formula; symmetry; functional; distance to the next valence band [eV]
Au2S; Pn-3m; DFT (r2SCAN); 0.00